First-principles data

We ran LDA on a single layer of SnS-type SnSe (at +4% strain along the zigzag axis with the other axis held, in a form that is relaxed from a start with the two planes slid opposite ways, and the metals close together between the chalcogens, on the polar form's lattice) (remark: not checked against measurements; the polar form is unstable) and found that its energy difference ΔE relative to the polar phase is 397.25 meV per 4-atom cell. We ran r2SCAN+rVV10 on a single layer of SnS-type SnGeSeTe with Ge and Se in the upper sublayer and Sn and Te in the lower sublayer (second-lowest form kept from a search in a 2×2 cell, on the polar form's lattice, space group Cm) (remark: not checked against measurements; the gap closes away from the polar form, so it's sensitive to the k-mesh; only roughly relaxed, and may have returned to the polar or another known form) and found that its energy difference ΔE relative to the polar phase is 50.00 meV per 4-atom cell. We ran r²SCAN on a single layer of SnS-type SnSiSSe with Si and S in the upper sublayer and Sn and Se in the lower sublayer (polar displacement along the cell diagonal, own relaxed lattice) (remark: not checked against measurements; the gap closes away from the polar form, so it's sensitive to the k-mesh) and found that its energy difference ΔE relative to the polar phase is 182.47 meV per 4-atom cell. We ran LDA on the SnS monolayer (SnS structure type) (at -2% strain along the armchair axis with the other axis held, in a form that is relaxed from a start with the two planes slid opposite ways, and the metals close together between the chalcogens, on the polar form's lattice) (remark: not checked against measurements; the gap closes, so it's sensitive to the k-mesh; it has no polar well) and found that its energy difference ΔE relative to the polar phase is 526.73 meV per 4-atom cell. When SnS-type Janus monolayer Pb2SeTe having Pb–Se atoms on the top face and Pb–Te atoms on the bottom face (zero-polarization structure, full cell relaxation) is calculated with r2SCAN+rVV10 (remark: not checked against measurements), the energy difference ΔE relative to the polar phase is 8.29 meV per 4-atom cell. We ran r²SCAN on an SnS-type monolayer of PbSnTe2 (Sn and Te above, Pb and Te below) (in a form that is relaxed from a start with the two planes slid opposite ways, and the metals close together between the chalcogens, on the polar form's lattice) (remark: not checked against measurements) and found that its energy difference ΔE relative to the polar phase is 315.03 meV per 4-atom cell. We ran PBEsol on an SnS-type monolayer of SiGeS2 (Si and S above, Ge and S below) (in a form with the cell's two metals shifted opposite ways, on the polar form's lattice) (remark: not checked against measurements; the gap closes away from the polar form, so it's sensitive to the k-mesh) and found that its energy difference ΔE relative to the polar phase is 278.07 meV per 4-atom cell. We ran PBEsol on an SnS-type monolayer of PbGeS2 (Ge and S above, Pb and S below) (undisplaced configuration, polar-phase lattice constants) (remark: not checked against measurements) and found that its energy difference ΔE relative to the polar phase is 128.53 meV per 4-atom cell. We ran r²SCAN on an SnS-type monolayer of PbGeSSe (Ge and S above, Pb and Se below) (in a form with the polar displacement turned along the zigzag axis, on the polar form's lattice) (remark: not checked against measurements) and found that its energy difference ΔE relative to the polar phase is 402.62 meV per 4-atom cell.